Computed values

Crystal	Symmetry	Method	Result
CaHfWO6	No. 163	DFT-r2SCAN	mean atoms-in-molecules (AIM) basin volume for Ca 12.4 Å^3; mean atoms-in-molecules (AIM) basin volume for Hf 10.0 Å^3; mean atoms-in-molecules (AIM) basin volume for W 8.6 Å^3; mean atoms-in-molecules (AIM) basin volume for O 14.9 Å^3
sodium ferrate(IV)	No. 2	DFT-r2SCAN	E_hull 0.0 meV per atom; cohesive energy per atom 3.89 eV/atom; calculated density 2.98 g/cm^3